First-principles data

Crystal	Method	Remark	Minimum adsorbate–surface Sc–Al distance [Å]	Nearest-neighbour distance from adsorbate Sc to surface Sc [Å]	Minimum adsorbate–surface C–Sc distance [Å]	Minimum adsorbate–surface C–Al distance [Å]	Maximum Sc-C bond length within the adsorbate [Å]	Maximum C-C bond length within the adsorbate [Å]
Sc(cyclo[CCHCHCHCH])Cp2 adsorbed on Al/Sc-terminated Al3Sc(111)	rev-vdW-DF2	the surface itself rearranges	2.77	3.57	2.44	2.20	2.80	1.47